Simulation summary

Sr2ZnN2 (I4/mmm) by DFT-r2SCAN → energy offset between the first and second valence bands 0.00 eV
ordered Hf0.5Ti0.5O2 (P2/c) by DFT-r2SCAN → energy offset between the first and second valence bands 0.00 eV
ISb5Sr8 (I-4) by r2SCAN+rVV10 → energy offset between the first and second valence bands 0.00 eV
Rb2VSe2S (C2/m) by r2SCAN+rVV10 → energy offset between the first and second valence bands 0.95 eV
BaSrCa2Sb2O (I4mm) by r2SCAN+rVV10 → energy offset between the first and second valence bands 0.00 eV
Ba3Bi3In (P63/m) by r2SCAN+rVV10 → energy offset between the first and second valence bands 0.06 eV
AuOSY (P2221) by DFT-r2SCAN → energy offset between the first and second valence bands 0.00 eV
C13H9ClFNO (Cc) by r2SCAN+rVV10 → energy offset between the first and second valence bands 0.00 eV
CaI6Pb2 (R-3m) by r2SCAN+rVV10 → energy offset between the first and second valence bands 0.06 eV
Rb2Sc2ZrS6 (C2/m) by r2SCAN+rVV10 → energy offset between the first and second valence bands 0.00 eV
cubic strontium fluoride (Fm-3m) by DFT-r2SCAN → energy offset between the first and second valence bands 0.00 eV
AuLi3Mg2O6 (C2/m) by DFT-r2SCAN → energy offset between the first and second valence bands 0.17 eV
BaCaMgSb2 (Cmc21) by r2SCAN+rVV10 → energy offset between the first and second valence bands 0.30 eV
Pb2S6SbTl3 (C2/m) by r2SCAN+rVV10 → energy offset between the first and second valence bands 0.20 eV
ClHKORb (P21/m) by DFT-r2SCAN → energy offset between the first and second valence bands 0.00 eV
As2O7SrZn (P21/c) by DFT-r2SCAN → energy offset between the first and second valence bands 0.00 eV
C8H10BrN3O2 (Cc) by r2SCAN+rVV10 → energy offset between the first and second valence bands 0.00 eV
AcBr2LiO (P4/nmm) by DFT-r2SCAN → energy offset between the first and second valence bands 0.00 eV
Na4NdSe8Sm3 (R-3m) by r2SCAN+rVV10 → energy offset between the first and second valence bands 0.00 eV
Au2GeSe4Sr (I222) by r2SCAN+rVV10 → energy offset between the first and second valence bands 0.98 eV
C18H15BrO3 (P21) by r2SCAN+rVV10 → energy offset between the first and second valence bands 0.02 eV
AgCl6Fr2Sb (Fm-3m) by r2SCAN+rVV10 → energy offset between the first and second valence bands 1.15 eV
BiO8P2Tl3 (P-3m1) by DFT-r2SCAN → energy offset between the first and second valence bands 0.04 eV
Cs2P2S6 (Immm) by r2SCAN+rVV10 → energy offset between the first and second valence bands 0.12 eV
C6H14Cl4N4 (Pnnm) by r2SCAN+rVV10 → energy offset between the first and second valence bands 0.00 eV
InP9Sr11 (Iba2) by r2SCAN+rVV10 → energy offset between the first and second valence bands 0.11 eV
C9H10N2O4S (P21) by r2SCAN+rVV10 → energy offset between the first and second valence bands 0.00 eV
Rb2SrCeS4 (P2/m) by r2SCAN+rVV10 → energy offset between the first and second valence bands 0.13 eV
rutile titanium dioxide by DFT-r2SCAN → energy offset between the first and second valence bands 0.48 eV
AcNa2PmTe4 (P2/m) by r2SCAN+rVV10 → energy offset between the first and second valence bands 0.00 eV
BaSnO3 (barium stannate) (P21/c) by DFT-r2SCAN → energy offset between the first and second valence bands 0.00 eV
LaIClF (R3m) by r2SCAN+rVV10 → energy offset between the first and second valence bands 0.00 eV